Computed values

When CuAl6 (I4/mmm) (-1.5% biaxial strain in the (001) plane) is calculated with r²SCAN, the lattice parameter a is 2.769 Å, the unit-cell edge length c is 27.22 Å, the crystallographic density Dx is 3.586 g/cm^3, the mean nearest-neighbour distance is 2.691 Å, the minimum first-shell distance around Cu is 2.586 Å and the d_max from Cu to its first coordination shell is 2.769 Å.
When C₁₂H₁₂N₂Te₂ (P-1) (pressurized to 2 GPa) is calculated with TASK, the calculated Eg is 1.75 eV.